transition-state theory on ωB97M-V//r²SCAN+rVV10 gives the reaction O-H* + Hf(NMe2)4 → O-Hf(NMe2)3* + HNMe2 (Hf(NMe2)4 = tetrakis(dimethylamido)hafnium) at a full inhibitor layer of (dimethylamino)trimethylsilane (bound by SiMe3(NMe2) + H* → SiC3H9* + C2H7N; 0.7 per nm²) on methylated amorphous SiO2 (a model of SiOCH), with 2.8 Si-CH3 and 1.4 OH per nm² (1.45 nm² cell, gas at 10 Pa) (remark: not checked against measurements; from a constrained structure, not a true saddle; one patch of a glass that a learned potential made; the slab may have a lower form; the top may be a constrained point on the way into the layer; with estimated vibrations) a Arrhenius activation energy of the reaction from the adsorbed state (250 °C) of 0.61 eV, a log10 of the rate constant of the reaction from the adsorbed state in s⁻¹ (250 °C) of 4.0, a log10 of the reverse rate constant in s⁻¹ (250 °C) of -1.5 and a log10 of the reaction probability per collision (250 °C) of -6.9.